Computed values

MgCdZn4Se6 (P3m1)
functional: DFT (r2SCAN)
elastic stiffness constant C33: 114.2 GPa
elastic stiffness constant C44: 19.16 GPa
polycrystalline Poisson's ratio ν (Hill average): 0.325
longitudinal acoustic velocity (polycrystalline average): 4.257 km/s
polycrystalline transverse sound velocity: 2.169 km/s
Debye temperature from elastic wave velocities: 250.2 K

NaAg2ScCl6 (R3)
functional: DFT (PBEsol)
elastic stiffness constant C33: 42.27 GPa
elastic stiffness constant C44: 9.20 GPa
polycrystalline Poisson's ratio ν (Hill average): 0.391
longitudinal acoustic velocity (polycrystalline average): 3.592 km/s
polycrystalline transverse sound velocity: 1.517 km/s
Debye temperature from elastic wave velocities: 179.2 K

RbLiHgTe2 (I-4m2), keeping the CsLiHgTe2 lattice
functional: AM05
elastic stiffness constant C33: 26.78 GPa
elastic stiffness constant C44: 4.96 GPa
polycrystalline Poisson's ratio ν (Hill average): 0.294
longitudinal acoustic velocity (polycrystalline average): 2.195 km/s
polycrystalline transverse sound velocity: 1.185 km/s
Debye temperature from elastic wave velocities: 122.4 K

Pt2Se3 (R-3m)
functional: rVV10
elastic stiffness constant C33: 78.30 GPa
elastic stiffness constant C44: 33.67 GPa
polycrystalline Poisson's ratio ν (Hill average): 0.328

CsGeSbBr6 (P312)
functional: hybrid DFT (HSE06)
elastic stiffness constant C33: 10.88 GPa
elastic stiffness constant C44: 4.32 GPa
polycrystalline Poisson's ratio ν (Hill average): 0.343
longitudinal acoustic velocity (polycrystalline average): 2.100 km/s
polycrystalline transverse sound velocity: 1.028 km/s
Debye temperature from elastic wave velocities: 98.92 K

Nb2MoAu2 (I4/mmm)
functional: hybrid DFT (HSE06)
elastic stiffness constant C33: 298.1 GPa
elastic stiffness constant C44: 69.40 GPa
polycrystalline Poisson's ratio ν (Hill average): 0.338
longitudinal acoustic velocity (polycrystalline average): 4.868 km/s
polycrystalline transverse sound velocity: 2.409 km/s
Debye temperature from elastic wave velocities: 313.4 K

Ga3Al3P4Sb2 (P3m1), on the lattice of Ga3Al3P4As2
functional: hybrid DFT (HSE06)
elastic stiffness constant C33: 191.1 GPa
elastic stiffness constant C44: 37.84 GPa
polycrystalline Poisson's ratio ν (Hill average): 0.309
longitudinal acoustic velocity (polycrystalline average): 6.179 km/s
polycrystalline transverse sound velocity: 3.245 km/s
Debye temperature from elastic wave velocities: 390.1 K

SrMnSeO6 (P312)
functional: DFT (r2SCAN)
elastic stiffness constant C33: 147.9 GPa
elastic stiffness constant C44: 47.71 GPa
maximum local spin moment: 2.591 Bohr magnetons
orbital moment m_orb of the most strongly magnetic element: -0.017 Bohr magnetons
polycrystalline Poisson's ratio ν (Hill average): 0.288
longitudinal acoustic velocity (polycrystalline average): 6.510 km/s

LaBaO2Br (I4mm), keeping the LaPbO2Br lattice
functional: DFT (PBEsol)
elastic stiffness constant C33: 62.01 GPa
elastic stiffness constant C44: 13.57 GPa
polycrystalline Poisson's ratio ν (Hill average): 0.309
longitudinal acoustic velocity (polycrystalline average): 3.780 km/s
polycrystalline transverse sound velocity: 1.986 km/s
Debye temperature from elastic wave velocities: 238.7 K

CsRbLa2O4 (P-6m2)
functional: optB88-vdW
elastic stiffness constant C33: 110.5 GPa
elastic stiffness constant C44: 21.47 GPa
polycrystalline Poisson's ratio ν (Hill average): 0.289
longitudinal acoustic velocity (polycrystalline average): 4.567 km/s
polycrystalline transverse sound velocity: 2.487 km/s
Debye temperature from elastic wave velocities: 301.9 K

MgSn2Bi2 (R-3m)
functional: AM05
elastic stiffness constant C33: 50.84 GPa
elastic stiffness constant C44: 28.82 GPa
polycrystalline Poisson's ratio ν (Hill average): 0.312
longitudinal acoustic velocity (polycrystalline average): 2.997 km/s
polycrystalline transverse sound velocity: 1.568 km/s
Debye temperature from elastic wave velocities: 168.3 K

Ba5As2OSe (P4/mmm), keeping the Ba5Sb2OSe lattice
functional: DFT (r2SCAN)
elastic stiffness constant C33: 50.26 GPa
elastic stiffness constant C44: 19.53 GPa
polycrystalline Poisson's ratio ν (Hill average): 0.215
longitudinal acoustic velocity (polycrystalline average): 3.448 km/s
polycrystalline transverse sound velocity: 2.077 km/s
Debye temperature from elastic wave velocities: 204.6 K